- tetragonal NaSr₂MgRe₂O₉ (space group No. 123): r2SCAN meta-GGA net spin moment 0.00 μB/atom
- AsTeSe4 (space group C2/m): r²SCAN+D4 net spin moment 0.00 μB/atom